{"formula": "1T-hafnium(IV) sulfide", "sg": "P-3m1, #164", "measured": "electronic permittivity 6.2 (CdI2 type, in the basal plane, 298 K, infrared reflectance), refractive index 2.49", "xc": "DFT-LDA", "average electronic part of the relative permittivity": 9.720, "directionally averaged long-wavelength refractive index": 3.118}